{"formula": "Ge4P5N3", "sg": "R3", "xc": "DFT (r2SCAN)", "remark": "doubtful: the cell and its end members may not have kept one structure", "ΔE_mix vs. Pa-3 GeN2 and Pa-3 GeP2 [meV/atom]": 155.5}
{"formula": "Ge4P7N", "sg": "R3", "xc": "DFT (r2SCAN)", "remark": "doubtful: the cell and its end members may not have kept one structure", "ΔE_mix vs. Pa-3 GeN2 and Pa-3 GeP2 [meV/atom]": 83.87}